r²SCAN gives GaSrAsO [P6₃mc] (T = 600 K) a median speed of heat-carrying phonons along the lowest-κ direction of 1.7 km/s and a median relaxation time of heat-carrying phonons along the lowest-κ direction of 8.2 ps.
r²SCAN gives maldonite (BiAu₂) a phonon energy at which the cumulative resistivity at 77 K reaches 50% of its total of 3.5 meV.
r²SCAN gives GaAgGeO₄ [I-4] (remark: signs depend on the cell's orientation) a linear EO (Pockels) coefficient r13 of 1.23 pm/V, a linear EO (Pockels) coefficient r41 of -0.38 pm/V, a linear EO (Pockels) coefficient r63 of 0.33 pm/V and a linear EO (Pockels) coefficient r51 of 0.24 pm/V.
r²SCAN predicts that RbBe₂B₃O₇ [Pmn2₁] has an upper limit of the energy barrier to polarisation reversal of 238 meV atom⁻¹, a potential-well depth of the polar phase (upper limit) of 211 meV atom⁻¹, an upper limit of the intrinsic coercive field of 312 MV/cm and an E_nonpolar − E_polar of 238 meV atom⁻¹.